| formula | symmetry | case | functional | ΔE_sub [eV] |
|---|---|---|---|---|
| Ga4Al2PSb5 | P3m1 | Ge substituting for Ga (site 4 of 4), 1 in 12 | DFT (PBEsol) | 1.0 |